Formula; Case; Functional; Remark; Optical charge transition level from 0 to +1 with respect to the VBM of single-layer WS2, positive upward [eV]; Ionic relaxation energy in charge state +1 after a vertical transition from charge state 0 [eV]; Mass-weighted displacement ΔQ between charge states +1 and 0 [amu^½ Å]
W on Hf's site near the interface of amorphous HfO2 on monolayer WS2; 2.3 Å into the amorphous HfO2 from interface 1, at a site bonded to 6 O; HSE06+D3(BJ); "one site in one model; one charge is only metastable; this method missed its lab check; includes rebonding"; 1.50; 1.17; 15.6